Computed values

formula	space group	functional	formation energy from the elements [eV per atom]
NaKSe	R-3m	PBEsol+D3	-0.76